Calculated properties

crystal & symmetry & functional & result \\
\hline
Li₂CaThCl₈ & No. 2 & r²SCAN+rVV10 & electron mass (at 6° from [01−1]) 45 m_e \\
C₁₄H₁₄CuN₄O₈ & No. 2 & r²SCAN+rVV10 & electron mass (at 6° from b) 21 m_e \\
K₂GaAlSe₄ & No. 82 & r²SCAN+rVV10 & electron mass (in the ab plane) 0.30 m_e; electron mass (along c) 0.35 m_e \\
CsLiZnS₂ & No. 119 & r2SCAN & electron mass (in the ab plane) 0.27 m_e; electron mass (along c) 0.42 m_e \\